Simulation summary

revPBE+D3(BJ) predicts that MgZnSe2 (R-3m) (remark: doubtful: it includes the strain energy of another functional's geometry) has an energy of formation of -0.86 eV per atom. rev-vdW-DF2 predicts that In9AlGa2Se12 (P31m) (remark: doubtful: it includes the strain energy of another functional's geometry) has an energy of formation of -0.50 eV per atom. MACE-MPA-0 (machine-learned potential) gives ZrPtSi2 (Pmn21) an energy of formation of -0.69 eV per atom. PBE+D3(BJ) predicts that WSSe (P-3m1) has an energy of formation of -0.75 eV per atom. PBE+D3(BJ) predicts that ordered GaTeCl0.5I0.5 (P2/m) has an energy of formation of -0.65 eV per atom. RPBE predicts that Ti2HfCN2 (Imm2) (remark: doubtful: it includes the strain energy of another functional's geometry) has an energy of formation of -1.46 eV per atom. PBE+D3(BJ) gives a 2D sheet of ordered Zr0.5Ti0.5Te2 (P2/m) (1 layer) an energy of formation of -0.63 eV per atom. GGA-PBEsol predicts that RhCo2 (P-3m1) has an energy of formation of 0.07 eV per atom. GGA-PBEsol predicts that Hf2TiC3 (P-3m1) has an energy of formation of -0.93 eV per atom. GGA-PBE predicts that Cs2Pb2Sn2O7 (P-3) (remark: doubtful: it includes the strain energy of another functional's geometry) has an energy of formation of -1.29 eV per atom. PET-OMAD-S (machine-learned potential) gives AgAu2 (Immm) an energy of formation of -0.04 eV per atom. GGA-PBEsol predicts that ordered Na0.5Li0.5Ca3N (P-6m2) has an energy of formation of -0.49 eV per atom. PBEsol+SOC predicts that a sheet of GeSb2STe3 (R3m) (1 layer) (remark: doubtful: it includes the strain energy of another functional's geometry) has an energy of formation of -0.12 eV per atom. GGA-PBEsol gives SnPbZr6O8F12 (F-43m) an energy of formation of -3.40 eV per atom. MACE-MPA-0 (machine-learned potential) gives GeSi2O6 (C2) an energy of formation of -2.57 eV per atom. RPBE gives W3Ge2Si4 (C2/m) (remark: doubtful: it includes the strain energy of another functional's geometry) an energy of formation of -0.14 eV per atom.